When a Si atom (bonded to 3 O at 1.63 to 1.66 Å and 1 Si at 2.42 Å; 1.4 Å from the defect's centre; 2.5 Å into the amorphous SiO2 from the interface) at an O vacancy (charge 0; 3.1 Å into the amorphous SiO2 from the interface) in a stack of SiO$_2$-covered Si(001) is calculated with PBEsol ΔSCF on HSE06 geometries (remark: atoms' shifts narrowly missed their lab check; one small model of the interface; the frozen core made Si's shifts 12% too large in test molecules), the Si 2p binding energy shift with respect to the same atom without the defect is -0.58 eV, the Si 2p ΔBE, initial-state part (with defect minus without, same atom) is -0.16 eV and the final-state contribution to the Si 2p core-level shift relative to the same atom without the defect is -0.42 eV.